DFT results

compound  case  method  remark  Fermi level above the amorphous In2O3 VBM at which charge states 0 and -1 have equal formation energy [eV]  Fermi level above the amorphous In2O3 VBM at which charge states 0 and -2 have equal formation energy [eV]
O vacancy with 2 N in place of 2 O beside it near the interface of amorphous HfO2 on amorphous In2O3  0.6 Å into the amorphous In2O3 from interface 1  HISS  one site in one model; one charge is only metastable; includes a wider rearrangement of the stack; the same calculation in HSE06 missed its lab check  4.83  4.18